Calculated properties

When the Zn_In defect in CrVO4-type InPO₄ is calculated with HSE (remark: further charges may be stable), the transition level above valence band (0/-1) is 0.65 eV and the transition level below conduction band (0/-1) is 3.81 eV.
We ran HSE on the Siᵢ defect in thortveitite (Sc₂Si₂O₇) (remark: further charges may be stable) and found that its transition level above valence band (+4/+2) is 3.22 eV, its transition level below conduction band (+4/+2) is 3.17 eV, its transition level above valence band (+2/+1) is 4.26 eV, its transition level below conduction band (+2/+1) is 2.13 eV, its transition level above valence band (+1/0) is 4.47 eV and its transition level below conduction band (+1/0) is 1.92 eV.
When the Cu_Y defect in Y₃CuO₆ (P-1) (on the 2i (0.39, 0.47, 0.73) site) is calculated with HSE, the transition level above valence band (0/-1) is 1.21 eV and the transition level below conduction band (0/-1) is 1.05 eV.
We ran PBE0 on a vacancy of Ga next to interstitial H in β-Ga2O3 (C2/m) (remark: v_Ga–H_i can rearrange into a lower defect) and found that its transition level above valence band (-1/-2) is 2.54 eV.